orthorhombic W-Fe-Al compound WFeAl₄ (F222), double counting: fixed, kelvin: 600 by PBEsol+DMFT at 600 K with a fixed double counting, paramagnetic → PM-state E_gap (DMFT) 0.0 eV, correlation-induced mass enhancement calculated with DMFT 2.1, coefficient of the T-linear electronic heat capacity per formula unit in DMFT 54.1 mJ/(mol K²), largest dynamically screened local magnetic moment along a single axis in the paramagnetic phase (DMFT) 1.3 μB, maximum DMFT instantaneous local moment √⟨m_z²⟩ 2.05 μB